Calculated properties

According to r2SCAN+rVV10, brucite Mg(OH)2 (space group P-3m1) has an exfoliation energy per unit area of 35.2 meV/Å^2 and an exfoliation energy without dispersion correction of 21.5 meV/Å^2.
According to rev-vdW-DF2, CaIn2F4 (space group I4/mmm, no. 139) has an exfoliation energy per unit area of 20.4 meV/Å^2, a monolayer ionization potential of 5.32 eV, a total magnetic moment per area of an isolated single layer of 0 μB per nm², a calculated difference between the minimum direct gap and the fundamental band gap of the freestanding monolayer of 0.69 eV and a calculated band gap increase from bulk to freestanding monolayer of 0.73 eV.